First-principles data

DFT-r2SCAN gives vacancy-mediated Os diffusion in cubic platinum dialuminide (Fm$\bar{3}$m, No. 225) (on Al's site, paired with a vacancy of Al) (remark: this method missed its lab check) a diffusion activation energy at constant vacancy concentration of 1.73 eV. optB86b-vdW on r²SCAN geometries gives vacancy-mediated Os diffusion in cubic nickel monoaluminide (Pm$\bar{3}$m, No. 221) (starting from Os on Al's site and a vacancy of Al, whose lowest pair has Os moved to Ni's site) (remark: the same calculation in r2SCAN missed its lab check; a lower, disordered structure isn't counted; an upper bound) a diffusion activation energy at constant vacancy concentration of 1.63 eV. DFT-r2SCAN gives V$_{Ti}$-mediated Cd$_{Ti}$ diffusion in tetragonal Ti$_{2}$CN (I4$_{1}$/amd, No. 141) (an ordered alloy) (remark: this method missed its lab check) a diffusion activation energy at constant vacancy concentration of 4.17 eV. PBEsol on r²SCAN geometries gives vacancy-mediated Ga diffusion in orthorhombic titanium disilicide (Cmcm, No. 63) (on Si's site, paired with a vacancy of Si, axes a < c < b) (remark: the same calculation in r2SCAN missed its lab check) a diffusion activation energy at constant vacancy concentration of 0.71 eV. RPBE on r²SCAN geometries gives vacancy-mediated Si diffusion in cubic IrAl (Pm$\bar{3}$m, No. 221) (on Ir's site, paired with a vacancy of Ir) (remark: the same calculation in r2SCAN missed its lab check; an upper bound) a diffusion activation energy at constant vacancy concentration of 3.39 eV. DFT-r2SCAN predicts that Nb migration by the vacancy mechanism in ZrB2 (P6/mmm) (on Zr's site, paired with a vacancy of Zr) (remark: this method missed its lab check; may not be converged with the cell's size) has a diffusion activation energy at constant vacancy concentration of 6.34 eV. optB86b-vdW on r²SCAN geometries gives V$_{N}$-mediated Cd$_{N}$ diffusion in tetragonal TiTaN$_{2}$ (I4$_{1}$/amd, No. 141) (an ordered alloy) (remark: the same calculation in r2SCAN missed its lab check) a diffusion activation energy at constant vacancy concentration of 1.85 eV. optB86b-vdW on r²SCAN geometries gives vacancy-mediated Fe diffusion in orthorhombic rhodium silicide (Pnma, No. 62) (on Rh's site, paired with a vacancy of Rh, axes b < a < c) (remark: the same calculation in r2SCAN missed its lab check; an upper bound) a diffusion activation energy at constant vacancy concentration of 2.45 eV.